Computed values

Compound	Symmetry	System	Functional	Isotropic ¹³C hyperfine coupling constant [MHz]	¹³C anisotropic hyperfine parameter b (A∥ = a + 2b) [MHz]	Integrated spin magnetization in the atom's Voronoi volume [electrons]
4H-SiC	P63mc	interstitial C next to interstitial F, 4H polytype, charge -2, spin 1/2, about Cs symmetry, nucleus: C with 4 Si at 1.84 to 1.90 Å, 2.64 Å from the atom with the most spin, mean of 2 alike	DD-PBE0 on HSE06 geometries	61.9	4.87	0.055